Calculated properties

L12 Mn₃Ge, point defect Sn_{Mn}, on 1 of 24 sublattice sites | PBEsol | substitution energy: 1.09 eV
RuRhNi2Al4 (space group P4/mmm), Ag substituting for Ru, 1 in 4 | r2SCAN | substitution energy: 2.03 eV
Ta2NiAl3 (space group R-3m), In substituting for Al, 1 in 12 | optPBE-vdW | substitution energy: 1.76 eV
gamma-TiAl (space group P4/mmm), Ag substituting for Al, 1 in 16 | optPBE-vdW | substitution energy: 0.91 eV
Co₂Pd₃Ni₃ (space group #8), point defect Pt_{Pd} (next to 2 Co, 5 Ni and 5 Pd), on 1 of 9 sublattice sites | PBEsol | substitution energy: -0.21 eV
ScCoFeSi₂ (space group #119), point defect Os_{Fe}, on 1 of 5 sublattice sites | HSE06 (remark: doubtful: it includes the strain energy of another functional's geometry) | substitution energy: -1.30 eV
alpha-Mg₂C₃, point defect Ga_{Mg}, on 1 of 12 sublattice sites | HSE06 (remark: doubtful: it includes the strain energy of another functional's geometry) | substitution energy: 2.59 eV
ordered SnS₀.₇₅Se₁.₂₅ (space group #156), point defect I_{Se} (site 2 of 5), on 1 of 15 sublattice sites | rSCAN (remark: doubtful: it includes the strain energy of another functional's geometry) | substitution energy: 0.36 eV
B20 NiSi (space group #198), point defect Ge_{Si}, on 1 of 16 sublattice sites | r2SCAN | substitution energy: 0.72 eV
Nb₃Se₄ (space group #176), point defect P_{Se} (6-fold site), on 1 of 24 sublattice sites | r2SCAN+SOC (remark: doubtful: it includes the strain energy of another functional's geometry) | substitution energy: 0.11 eV
Sn3Ge3Si2 (space group Pmm2), Tl substituting for Sn (next to 4 Si), 1 in 12 | PET-OMat-S (machine-learned potential) | substitution energy: 0.87 eV
CaLaBi₆ (space group #123), point defect Si_{Bi} (next to 8 Bi and 4 Ca), on 1 of 24 sublattice sites | r2SCAN+SOC (remark: doubtful) | substitution energy: 1.21 eV
Cs₃PtO₄ (space group #139), point defect F_{O}, on 1 of 16 sublattice sites | LDA (remark: doubtful: it includes the strain energy of another functional's geometry) | substitution energy: -2.28 eV
Cd3PCl3 (space group Pm), Zn substituting for Cd (site 2 of 3), 1 in 12 | PET-OMat-S (machine-learned potential) | substitution energy: -0.15 eV
CsScS₂ (space group #160), point defect P_{S} (site 2 of 2), on 1 of 14 sublattice sites | PBEsol | substitution energy: 3.21 eV
RbNaPtAs₂ (space group #63), point defect Si_{As}, on 1 of 16 sublattice sites | r2SCAN+rVV10 | substitution energy: 0.60 eV